## hexagonal Y4InSnC2(11-20) surface (space group No. 187), 3.6 Å film
DFT (r2SCAN) results
DOS within ~0.2 eV of EF: 0.415 states/eV per atom

## YRuGa (space group P-6m2), neutral Ga vacancy, 36-atom cell
DFT (r2SCAN) results
DOS within ~0.4 eV of EF: 0.582 states/eV per atom